Simulation summary

Neutral V_Pt (next to 4 Mg and 8 Pt) in AlMgPt6 (P4/mmm) (32-atom cell, from the pure elements) was studied in DFT (r2SCAN), where its formation energy equals 2.0 eV. Neutral N_i in B3Ba4N6Na (Im-3m) (28-atom cell) was studied in DFT (r2SCAN), where its maximum atomic displacement in the host lattice equals 0.415 angstrom.